At the r2SCAN level, SnSi2CGe2 in P3m1 shows a lattice parameter a of 3.800 Å, a cell length c of 9.340 Å, a density of 4.723 g/cm³, an average nearest-neighbour interatomic distance of 2.191 Å and a shortest nearest-neighbor distance of 1.891 Å.

Experimentally, Au (Fm-3m) has a mean surface energy of 1.37 J/m² (measurement temperature uncertain). At the MACE-MPA-0 (machine-learned potential) level, the (111) surface of Au in Fm-3m (9.4 Å film) shows an E_surf of 0.69 J/m².